DFT results

At the r2SCAN level, SrPtSi3 (space group I4mm) shows a phonon contribution to the basal-plane electrical resistivity at room temperature of 20.76 micro-ohm cm, a ρph(300 K) along c of 30.45 micro-ohm cm, an electron-phonon mass enhancement parameter λ of 0.508 and an electron mean free path λ (300 K) of 7.666 nm.

At the HSE06+D3(BJ) level, Hf₂TiS₄Se₂ (space group Cm) shows a ΔEf of -1.66 eV/atom.

According to PBEsol, the La-Cu-Ga compound LaCuGa₆ (space group P4/mmm) has a lowest zone-centre optic mode frequency (negative when imaginary) of 47.31 cm⁻¹, a phonon contribution to the basal-plane electrical resistivity at room temperature of 14.15 micro-ohm cm, a ρph(300 K) along c of 26.98 micro-ohm cm, an electron-phonon mass enhancement parameter λ of 0.302 and an electron mean free path λ (300 K) of 13.37 nm.

At the rVV10 level, CrO₂ (chromium dioxide) (space group R3m) shows a lowest zone-centre optic mode frequency (negative when imaginary) of 445.0 cm⁻¹.

According to HSE06, barium strontium cadmium antimonide (BaSr₃Cd₂Sb₄) (space group Cm) has a ΔEf of -0.98 eV/atom.

At the MACE-MPA-0 (machine-learned potential) level, hafnium titanium niobium nitride (Hf₂TiNbN₄) (space group P3m1) shows a B0 of 286 GPa.

According to r2SCAN, hafnium tantalum tungsten oxide (HfTa₂WO₁₀) (space group P4mm) ([110], [001] shear strain component = +1.8%) has a lowest zone-centre optic mode frequency (negative when imaginary) of -29.91 cm⁻¹.

According to HSE06, titanium vanadium carbide (TiVC₂) (space group R3m) has a ΔEf of -0.58 eV/atom.

At the rVV10 level, In₂TeS₄ (space group C2/m) ((001) biaxial strain, ε∥ = -2.25%, ε⊥ = 0) (remark: without LO-TO splitting) shows a highest-frequency Γ mode without LO–TO splitting of 332 cm⁻¹.

According to PET-OMat-S (machine-learned potential), Hf3VCN3 (space group I4mm) (remark: not the ground state; without LO-TO splitting) has a highest-frequency Γ mode without LO–TO splitting of 630 cm⁻¹.

At the r2SCAN level, Sc₂Tl₂SSe₃ (space group P3m1) shows a calculated band gap of 1.00 eV.

At the PBEsol+DMFT level, Sc2TiN3 (space group Immm) shows a largest lasting magnetic moment of any d shell in the paramagnetic regime of 0.073 Bohr magnetons, a max. instantaneous d moment of 1.364 Bohr magnetons and a m*/m_band of 1.101.

According to PBEsol, the Ti-Ag-Cu compound TiAgCu₄ (space group F-43m) ([001], [110] shear strain component = +4.5%) has an electronic DOS in a window of about ±0.2 eV centered on the Fermi energy of 0.682 states/eV per atom, an E_strained − E_unstrained of 6.627 meV atom⁻¹ and a shear component of the stress tensor of 3.613 GPa.

At the r2SCAN level, ZnGa₄P₄S (space group R3m) shows an average volume per atom of 20.2 Å³/atom.

At the DD-r2SCANH level, SrH₂CaO₂BrCl (space group Cm) shows a calculated band gap of 7.87 eV.

According to rVV10, GeCrTe₃ (space group R-3) has a lowest zone-centre optic mode frequency (negative when imaginary) of 58.08 cm⁻¹.

At the SCAN level, Hf3InN (space group Pmmm) shows an average volume per atom of 17.5 Å³/atom.

According to PBEsol, the La-Y-In compound LaY₂In (space group Pmm2) has a B0 of 44 GPa.

At the SCAN level, SnTiSSe3 (space group P3m1) (remark: doubtful: it includes the strain energy of another functional's geometry) shows a ΔEf of -0.81 eV/atom.

At the SevenNet-0+D3(BJ) (machine-learned potential) level, O1-NiO2 (space group P-3m1) (-0.8% uniaxial strain along [1-100]) shows an average volume per atom of 9.7 Å³/atom.

At the r2SCAN level, PtAl (space group Pnma) (remark: doubtful: it relaxed to a cell whose proportions differ from the given one's by over 8%) shows a ΔEf of -1.01 eV/atom. Experiment gives PtAl (P213) a formation enthalpy of -47.95 kcal/mol (298 K).

At the PET-MAD-S 1.6 (machine-learned potential) level, Mg3Pt2ZnGa3 (space group P-62m) (remark: without LO-TO splitting) shows a highest-frequency Γ mode without LO–TO splitting of 268 cm⁻¹.

At the r2SCAN level, YN (yttrium mononitride) (space group P6₃/mmc) shows a cell parameter a of 4.019 Å, a unit cell dimension c of 4.904 Å, a density of 4.982 g cm⁻³ and a ⟨dNN⟩ of 2.320 Å. Experimentally, YN (cubic, Fm-3m) has a density of 5.9 g/cm³ (theoretical (fully dense) density).

According to evGW0@r2SCAN, Ga₂BP₃ (space group P3m1) (+2.4% uniaxial deformation along [0001], cell otherwise fixed) (remark: doubtful: the k-points may have missed a band edge, or a crossing of bands) has a calculated band gap of 1.73 eV.

At the r2SCAN level, tantalum niobium phosphide (TaNbP₂) (space group Pmm2) shows a cell parameter a of 3.331 Å, a lattice constant b of 3.331 Å, a unit cell dimension c of 11.43 Å, a density of 8.796 g cm⁻³ and a ⟨dNN⟩ of 2.532 Å.

According to HSE06, cadmium antimonide (CdSb₂) (space group Pna2₁) has a calculated Eg (direct) of 1.181 eV.

At the rVV10 level, zirconium tin selenide (ZrSn₃Se₈) (space group R-3m) shows an elastic stiffness c33 of 37.77 GPa, an elastic stiffness c44 of 6.19 GPa, a highest Gamma-point phonon wavenumber of the calculated cell of 221.0 cm⁻¹, a ΔE_mix vs. R-3m SnSe₂ and R-3m ZrSe₂ of 40.59 meV atom⁻¹ and a νH of 0.330.

At the WC level, the Mg-Ni-Ag compound MgNi₃Ag₂ (space group P-3m1) shows an electronic DOS in a window of about ±0.2 eV centered on the Fermi energy of 0.558 states/eV per atom.

At the PBEsol level, ScNbO₄ (scandium niobate) (space group Pnc2) shows a lowest zone-centre optic mode frequency (negative when imaginary) of 148.0 cm⁻¹, a mean high-frequency relative permittivity of 5.518, an orientation-averaged phonon thermal conductivity at room temperature of 6.903 W/m·K, an average lattice thermal conductivity of the isotopically pure crystal at room temperature of 6.905 W/m·K and a direction-averaged n(0) of 2.349.

At the PBEsol level, Pt4Hg (space group R-3m) shows an average volume per atom of 15.9 Å³/atom.

According to CAM-B3LYP+SOC, YLu2F3Br6 (space group C2/m) (+1% uniaxial strain along [001], other dimensions held) has a calculated Eg (direct) of 8.082 eV.

At the r2SCAN+rVV10 level, Mn2RhIn (space group F-43m) (remark: not the ground state) shows an electronic DOS in a window of about ±0.2 eV centered on the Fermi energy of 0.302 states/eV per atom, an avg. Fermi velocity vF of 6.606 10⁵ m/s, a near-EF spin polarization of 35.25 % and a maximum spin magnetic moment on a single atom of 4.048 Bohr magnetons.